Calculations on the band of the antisymmetric Mo-O stretch of O bonded to Ga and Mo (mixed with the Ga-O stretch of O bonded to Ga and Mo; one mode per cell) at the reacting site after the step MoO2Cl2 → MoO2Cl* + Cl* on bare β-Ga2O3(010) (1.4 nm² cell) with rev-vdW-DF2 (remark: other bonds also changed, which the equation doesn't show; the product may have lower forms) yield an average bond length for the stretching mode of 1.820 Å.
With GGA-PBEsol, we obtain for diffusion of the Al self-interstitial along the coincidence interface of NiAl(110) with O-terminated α-quartz SiO2(0001) (15:8 lattice match, 30° rotation, strains of 2.9% and 0.8% in SiO$_2$) (remark: the same calculation in r2SCAN missed its lab check; an idealized interface; the defect's lowest form includes an antisite, and might come apart) a defect segregation energy with respect to bulk NiAl (negative = bound) of -6.08 eV.
Calculations on a surface Ru atom (bonded to 9 Ru, and to Mo of the adsorbate; 1.1 Å below the adsorbate-free surface's top heavy atom) beside intact adsorbed Mo(C6H6)2 on Ru(0001)-(2×2) with 0.25 ML of O in hcp sites (0.99 nm⁻² coverage) with r2SCAN on r2SCAN+rVV10 geometries (remark: partly dissociated, with a bond stretched by over 18%; at best metastable, as a reacted form is lower; a bond of the surface opens) yield a Bader atomic charge q(Ru) in the electronic ground state of -0.18 e and a final-state partial charge on Ru from Bader analysis, including the charge of the core hole of -0.48 e.
Calculations on Sn on Al's site in rhombohedral LaAlO3 in R-3c (net spin 1 μB at charge 0 and 0 μB at charge -1) with DD-r2SCAN + one-dimensional multiphonon theory with HSE06 coupling (remark: one charge is never the lowest (negative U); from an extrapolated curve; such values missed their lab check badly, and real capture can be far faster) yield a direct non-radiative multiphonon capture cross-section for electrons at 300 K, defect initially in charge state 0 of 4.7e-15 cm².
Calculations on the band of the bend of OH bonded to two Zn (mixed with the twist of SiH2 bonded to two O; torsion of OH bonded to Si; the higher in wavenumber of 2 such; one mode per cell) at the reacting site after the step O-SiH2(NEt2)* + H2O → O-SiH2(OH)* + HNEt2 (earlier: SiH2(NEt2)2 binds at O-H and loses NEt2 as HNEt2) on amorphous InGaZnO$_4$ with 6.9 OH/nm² (1.2 nm² per periodic cell) with rev-vdW-DF2 (remark: such values missed their lab check in r2SCAN+rVV10; one small patch, and a learned potential made the glass; the product may have lower forms) yield a vibrational frequency in the harmonic approximation of 781 1/cm.
With HISS, we obtain for near-interfacial V_O in an amorphous La$_2$O$_3$/SiO$_2$ bilayer, both layers amorphous (4.6 Å from interface 2 in a-SiO$_2$, coordinated by 2 Si) (remark: one site in one model; includes a wider rearrangement of the stack; not converged with the cell's size; the same calculation in HSE06 missed its lab check) a U_eff (q = 0) of 4.61 eV.
With TASK, we obtain for an N vacancy near the interface of SiO2 on Si3N4 (model 2) (4.9 Å from interface 2 in a-Si$_3$N$_4$, coordinated by 3 Si) (remark: one site in one model; the glass itself may hold the carrier; its rebonding leaves an atom further out short of a bond; the same calculation in HSE06 missed its lab check) a (+3/+1) charge transition level above the a-Si$_3$N$_4$ VBM of 0.87 eV.
With B3LYP-D4/C-PCM, we obtain for the transition state in the aqueous oxidation of the Ge-H bond of Ge(GeH3)3-H (a cluster model of germanium) by peracetic acid with HF (3 further explicit waters, etchant at 1 mol/L, its parts already together, one-step oxidation; at this point: Ge-O forms, H-O forms, Ge-H breaks and O-O breaks) a germanium–hydrogen separation along the bond to the leaving group of 1.629 Å, an imaginary frequency (absolute value) of 761 1/cm, an incipient Ge–O bond length of 3.024 Å and an attack angle relative to the bond to the leaving group of 8 °.
With GGA-PBEsol, we obtain for SrZrO$_3$ in the perovskite structure with 1 Ta and 1 N substituting for Zr and O, respectively, per 8 f.u. (most stable configuration found, fully relaxed, P1 symmetry, pseudocubic a ≤ b ≤ c, clamped single-domain values at 0 K) (remark: the same calculation in r2SCAN+rVV10 missed its lab check; the cell is polar, so this may be a frozen ferroelectric's response) an orientationally averaged static dielectric constant of 41.5, an a-axis static dielectric constant of 43.7, a static ε$_r$ along b of 41.1 and a total (ionic + electronic) dielectric constant in the c direction of 39.7.
Calculations on the reaction IrCp(CO)2* → Ir(cyclo[CCHCHCHCH])(CO)2* + H* on Ir(111) precovered with 3.7 NH per nm² (slab cell with a surface area of 1.61 nm²) with harmonic transition-state theory on r2SCAN+rVV10//rev-vdW-DF2 (remark: the same calculation in rev-vdW-DF2 missed its lab check on clean surfaces' barriers; the layer has a lower arrangement that the search missed; the layer rearranges into a higher form than its reference, and a lower one may exist; the search may have missed a lower arrangement of the layer; may be too fast, as any rise to the separated fragments isn't counted) yield a log10(reaction probability per collision from the gas) at 300 °C, site blocking by the layer ignored of 0.0.
Calculations on calcium-doped zinc blende Zn$_{0.67}$Mg$_{0.33}$O, 16.7 at.% on the cation sublattice (zero external stress, random alloy modelled by one Zn$_{24}$Mg$_{16}$Ca$_8$O$_{48}$ SQS) with r2SCAN+rVV10 yield a cell volume per cation of 24.99 Å3.
With HSE06 ΔSCF on r2SCAN geometries, we obtain for an O atom (of a hydroxyl; neighbours Zn at 1.90 Å (which has 4 O), Zn at 2.18 Å (5 O), Zn at 2.30 Å (5 O); H at 0.972 Å; 0.97 Å from the defect) at interstitial H (charge -1; as a hydroxyl; nearest metals Zn at 2.4 Å, Zn at 2.7 Å, Zn at 2.7 Å, In at 2.8 Å and In at 2.9 Å) in amorphous indium-zinc oxide (2:1 In:Zn) (remark: a learned potential made the glass; it may ionize in a larger cell; metals trap two of the electrons, and in HSE06 such forms are almost never as stable as charge +1; includes a lasting rearrangement of the glass; without the cell's charged background, about 0.2 eV higher per unit of positive charge) an O 1s XPS binding energy shift vs. the mean over O atoms in the defect-free film of 1.01 eV.
Calculations on a Ga atom (bonded to 5 O; 3.34 Å from the defect) at interstitial H (charge -1; as H on metal; nearest metals Ga at 1.7 Å, In at 2.2 Å, Ga at 2.8 Å, Zn at 2.9 Å and In at 3.0 Å) in amorphous InGaZnO_x (In/Ga/Zn molar ratio 2/3/1) with r2SCAN meta-GGA (remark: not checked against measurements; a learned potential made the glass; usually not the lowest form at this charge; includes a lasting rearrangement of the glass; without the cell's charged background, about 0.2 eV higher per unit of positive charge; with the core hole its sign may differ) yield an initial-state Ga 1s core-level binding energy shift relative to the Ga average in the defect-free film of -0.23 eV and a Ga 1s binding energy shift in the initial-state approximation, relative to the same atom without the defect of 0.05 eV.
With rev-vdW-DF2//r2SCAN+rVV10, we obtain for the reaction Sr(TMEDA)* + 2 F* → Sr vacancy + SrF2(TMEDA)(g) (TMEDA = tetramethylethylenediamine) at a top Sr atom (originally bonded to 7 F) on (111) facet of SrF$_2$ (1.29 nm² slab cell) (remark: not checked against measurements) a desorption energy of the etching product of 5.63 eV.
Calculations on an O atom (bonded to 3 In and 1 Ga; 3.33 Å from the defect) at interstitial H (charge +1; as a hydroxyl; nearest metals Zn at 2.4 Å, Zn at 2.4 Å, In at 2.7 Å, In at 2.9 Å and Ga at 3.0 Å) in amorphous In-Ga-Zn oxide (In:Ga:Zn = 3:1:1) with HSE06 on r2SCAN geometries (remark: such values missed their lab check; a learned potential made the glass) yield a ¹⁷O C_Q of -3.20 MHz.
Calculations on HfN in Fm-3m (stretched along [111], otherwise unconstrained) with r2SCAN meta-GGA (remark: past the first instability in r2SCAN) yield a d(Hf–N) of the most stretched bond at tensile strain ε = 50% of 2.634 Å.